{"formula": "clean m-HfO2(-111)", "case": "surface Hf atom (bonded to 6 O, and to O of the adsorbate; 1.3 Å below the adsorbate-free surface's top heavy atom) beside intact adsorbed iPrOH, adsorbate coverage of 0.76 per nm²", "xc": "PBEsol ΔSCF on r²SCAN+rVV10 geometries", "remark": "its lab check passed, but had no case like this; its calibration, in a metal, may not carry over; less sure for a transition metal in a compound", "Hf 4f7/2 binding energy (referenced to the vacuum level of the adsorbate-free surface, calibrated to one measured line) [eV]": 21.28}